Computed values

Calculations on InSc3N4 (R3m) with PET-OMAD-S (machine-learned potential) yield a G_H of 46.52 GPa, a VRH Young's modulus of 125.7 GPa, a C11 of 218.3 GPa, a C12 of 109.7 GPa, a C13 of 94.32 GPa and a C33 of 226.1 GPa.